DFT results

Within LAK on r2SCAN geometries, an In atom (bonded to 6 O; 3.71 Å from the defect) (the higher in coupling of 2 such) at an O vacancy holding one H (charge -1; as H on metal; the missing O was bonded to 2 In, 1 Ga and 1 Zn; nearest metals Zn at 2.0 Å, Ga at 2.1 Å, In at 2.3 Å, In at 2.5 Å and In at 3.2 Å) in non-crystalline In–Ga–Zn oxide with [In]:[Ga]:[Zn] = 3:1:1 (remark: such values missed their lab check, which had only other elements; a learned potential made the glass; it may ionize in a larger cell; metals trap two of the electrons, and in HSE06 such forms are almost never as stable as charge +1) is found to have a C_Q(¹¹⁵In) of 211 MHz.